Calculated properties

With r2SCAN, from the Fermi surface, we obtain for YSbTe4 (space group Pccm, No. 49) an average plasma frequency of 5.83 eV.
Calculations on Mg4VO5 (space group R-3m, No. 166) (temperature: 300) with r2SCAN+U (remark: without scattering by spins) yield a r2SCAN+U Boltzmann-transport lattice thermal conductivity κl along the highest-κ direction at 300 K of 31.20 W/m·K, an average κL at 300 K without isotope scattering (r2SCAN+U, phonon BTE) of 29.84 W/m·K, a κph,a (300 K, r2SCAN+U BTE) of 31.20 W/m·K, a κ_lat,b (300 K, BTE, r²SCAN+U) of 31.20 W/m·K and a r²SCAN+U Boltzmann transport lattice thermal conductivity κ_lat along [001] at 300 K of 19.62 W/m·K.
With r2SCAN, we obtain for a (010)-oriented surface of Co6NiCuB4 (space group Pm, No. 6) an E_surf of 2.63 J/m^2.
With r2SCAN, we obtain for a (211)-oriented surface of half-Heusler MnIrSn an E_surf of 1.50 J/m^2.